First-principles data

1. TaCr3Ag2S8 (space group R-3m), 120° spin structure: HSE total magnetic moment per atom 0.00 μ_B/atom
2. GdRbSeS (space group P2/m): AM05+U total magnetic moment per atom 1.75 μ_B/atom